crystal	case	method	remark	direct multiphonon capture cross-section at 300 K (electron capture at charge +1) [cm²]
monoclinic hafnia	gold interstitial (Au_i), total magnetic moment 0 μB for q = +1 and 1 μB for q = 0	HISS + one-dimensional multiphonon theory with HSE06 coupling	one charge is never the lowest (negative U); from an extrapolated curve; near or past the s-wave limit, so it only shows fast capture; such values missed their lab check badly, and real capture can be far faster	1.4e-13